Simulation summary

Task: estimate the a mean-field microkinetic model on rev-vdW-DF2 (worse than guessing on published processes) result for Mo-on-Mo(110) thermal ALD with CH3CH(CH3)OH dosed after Mo((CH3)3CN)2(N(CH3)2)2 (doses: 10 Pa for 2 s then 100 Pa for 10 s, with 5 s purges) (remark: this model missed its lab check; the model has no sink for the precursor's carbon, so any that stays limits growth; saturation is unsure, as dense layers rebuild the surface; no growth of Mo, with solid C favoured; that may be false, as this functional puts deposition too far uphill; not yet steady).
Answer: net Mo gain per ALD cycle at a substrate temperature of 100 °C 0.00 atoms/nm²

Task: estimate the a mean-field microkinetic model on optB88-vdW//rev-vdW-DF2 (worse than guessing on published processes) result for thermal ALD of MoSi2 on the Si-terminated (112) face of MoSi2 in its tetragonal structure (MoO2Br2 pulse, then SiH4 pulse, then H2 pulse) (doses: 10 Pa for 2 s then 100 Pa for 10 s then 100 Pa for 10 s, with 5 s purges) (remark: this model missed its lab check; some by-products' volatility is assumed; saturation is unsure, as dense layers rebuild the surface; no growth of MoSi2, with solid SiO2 favoured; that may be false, as this functional puts deposition too far uphill; not yet steady).
Answer: net Mo gain per ALD cycle at a substrate temperature of 200 °C 0.00 atoms/nm² and net Si gain per ALD cycle at a substrate temperature of 200 °C 0.0069 atoms/nm²

Task: estimate the a mean-field microkinetic model on rev-vdW-DF2 (worse than guessing on published processes) result for thermal-mode ALD of Mo3Si, step 1 Mo(PF3)6, step 2 Si3H8, on the Si-terminated Mo3Si(110) growth surface (doses: 10 Pa for 2 s then 100 Pa for 10 s, with 5 s purges) (remark: this model missed its lab check; no growth of Mo3Si; that may be false, as this functional puts deposition too far uphill).
Answer: net Mo gain per ALD cycle at a substrate temperature of 400 °C 0.00 atoms/nm² and net Si gain per ALD cycle at a substrate temperature of 400 °C 0.00 atoms/nm²